First-principles data

Task: estimate the DFT-r2SCAN result for La2MgPd4Al3 (P-4m2).
Answer: Al 3p orbital occupancy per atom 2.2 and mean energy of the filled aluminum 3p states measured from the Fermi level -2.55 eV

Q: What does r2SCAN shifted to the HSE06 gap give for Cs2Si(OH)6 (R-3)?
A: The refractive index at 589 nm (E ⊥ c) is 1.58 and the refractive index n_c at 589 nm is 1.59.